Computed values

formula & symmetry & theory & aa component of the lattice thermal conductivity tensor at 600 K (BTE with r2SCAN force constants) [W m⁻¹ K⁻¹] & lattice thermal conductivity along the b axis at 600 K (BTE, r2SCAN) [W m⁻¹ K⁻¹] & c-axis lattice thermal conductivity at 600 K from the Boltzmann transport equation with r2SCAN [W m⁻¹ K⁻¹] & κ-weighted median phonon MFP (r2SCAN, BTE, 600 K) [nm] & isotope-pure κ$_{ph}$ at T = 600 K, averaged over directions (BTE, r2SCAN) [W m⁻¹ K⁻¹] & four-phonon contribution to the total scattering rate of heat-carrying phonons at 600 K (BTE, r2SCAN) [%] \\
\hline
ordered Ga$_{0.25}$Al$_{1.75}$O$_{3}$ & No. 148 & r2SCAN & 8.83 & 8.83 & 9.54 & 32.5 & 9.08 & 5.0 \\
GaSiO$_{3}$ & No. 162 & r2SCAN & 19.52 & 19.52 & 12.31 & 101.7 & 17.21 & 4.1 \\
Zr$_{2}$MgO$_{5}$ & No. 63 & r2SCAN & 5.08 & 4.01 & 4.84 & 31.6 & 4.65 & 13.9 \\
strontium cerium oxide & No. 161 & r2SCAN & 2.30 & 2.30 & 1.87 & 24.8 & 2.16 & 10.5 \\
Sc$_{2}$MgO$_{4}$ & No. 227 & r2SCAN & 10.25 & 10.25 & 10.25 & 46.0 & 10.33 & 6.9 \\
calcium ferrite-type CaAl2O4 & Pnma & r2SCAN & 5.31 & 10.53 & 4.94 & 6.8 & 6.96 & 7.3 \\
magnesium orthovanadate & No. 64 & r2SCAN & 4.72 & 4.33 & 5.23 & 17.6 & 4.77 & 7.4 \\
Ga$_{4}$Ba$_{3}$O$_{9}$ & No. 2 & r2SCAN & 0.87 & 0.99 & 1.03 & 9.6 & 0.97 & 35.1 \\